At the PBEsol on HSE06 geometries level, a boron–fluorine defect pair (B_{Si}–F_{C}) in 4H-CSi (4H polytype, charge +1, spin 1/2, on the hexagonal site of Si and the quasi-cubic site of C, about C1 symmetry, nucleus: C with 4 Si at 1.88 to 1.89 Å, 4.59 Å from the atom with the most spin) (remark: this charge is never the stable one) shows an A_iso(¹³C) of 17.6 MHz, a b(¹³C) (where A∥ = a + 2b) of 1.29 MHz and an integrated spin magnetization in the atom's Voronoi volume of 0.015 electrons.

At the HSE06 hybrid DFT level, a magnesium–nitrogen defect pair (Mg_{C}–N_{C}) in C in Fd-3m, #227 (charge +1, spin 1, about C3v symmetry, nucleus: C with 4 C at 1.52 to 1.55 Å, 2.32 Å from the atom with the most spin, mean of 6 alike) shows an A_iso(¹³C) of 12.0 MHz, a b(¹³C) (where A∥ = a + 2b) of 2.55 MHz, an integrated spin magnetization in the atom's Voronoi volume of 0.036 electrons, an integrated s spin density inside the atomic PAW sphere of 0.004 electrons and a p contribution to the site's PAW-sphere spin magnetisation of 0.024 electrons.